First-principles data

formula, system, theory, remark, result
amorphous InGaZnO₄, "O atom (bonded to 2 In and 1 Ga; 3.00 Å from the defect) at interstitial H (charge -1; as a hydroxyl; nearest metals Zn at 2.4 Å, Zn at 2.5 Å, In at 2.6 Å, Zn at 3.0 Å and Ga at 3.4 Å)", LAK on r2SCAN geometries, "such values missed their lab check; a learned potential made the glass; metals trap two of the electrons, and in HSE06 such forms are almost never as stable as charge +1", quadrupole coupling C_Q of ¹⁷O 3.52 MHz
amorphous oxide of In and Ga in the atomic ratio 3:1, "O atom (bonded to 1 In and 2 Ga; 2.74 Å from the defect) at an O vacancy holding two H (charge +2; as one H on metal and a hydroxyl; the missing O was bonded to 1 In and 2 Ga; nearest metals In at 1.8 Å, Ga at 1.8 Å, Ga at 2.7 Å, Ga at 2.9 Å and Ga at 3.5 Å)", r²SCAN, such values missed their lab check; a learned potential made the glass, quadrupole coupling C_Q of ¹⁷O 4.93 MHz; field-gradient asymmetry η 0.57
"amorphous multicomponent oxide with In, Ga and Zn cations in a mole ratio of 5:1:6", "O atom (bonded to 3 In and 1 Zn; 3.31 Å from the defect) at interstitial H (charge +1; as a hydroxyl; nearest metals Zn at 2.3 Å, In at 2.4 Å, In at 2.5 Å, Zn at 2.6 Å and In at 3.0 Å)", LAK on r2SCAN geometries, such values missed their lab check; a learned potential made the glass, quadrupole coupling C_Q of ¹⁷O -3.41 MHz
"amorphous multicomponent oxide with In, Ga and Zn cations in a mole ratio of 2:1:1", "O atom (bonded to 1 In and 2 Ga; 3.60 Å from the defect) at interstitial H (charge +1; as a hydroxyl; nearest metals Ga at 2.5 Å, In at 2.6 Å, In at 2.6 Å, Zn at 2.8 Å and In at 2.9 Å)", HSE06 on r2SCAN geometries, such values missed their lab check; a learned potential made the glass, quadrupole coupling C_Q of ¹⁷O 5.16 MHz
"amorphous multicomponent oxide with In, Ga and Zn cations in a mole ratio of 1:1:2", "O atom (bonded to 1 In and 3 Zn; 3.44 Å from the defect) at an O vacancy (charge +2; the missing O was bonded to 1 In, 1 Ga and 2 Zn; nearest metals Zn at 2.4 Å, Zn at 2.4 Å, Ga at 2.6 Å, Zn at 3.3 Å and Ga at 3.4 Å)", HSE06 on r2SCAN geometries, such values missed their lab check; a learned potential made the glass; includes a lasting rearrangement of the glass, quadrupole coupling C_Q of ¹⁷O -3.06 MHz